DFT results

[RPBE//rev-vdW-DF2] CHCHCCO adsorbate on Ir(100) (remark: the same calculation in rev-vdW-DF2 missed its lab check): formation energy (against CH4(g), H2O(g) and H2(g)) = 5.29 eV
[r²SCAN+rVV10//rev-vdW-DF2] NH adsorbed on Rh(100) (remark: the same calculation in rev-vdW-DF2 missed its lab check): formation energy (against NH3(g) and H2(g)) = -0.54 eV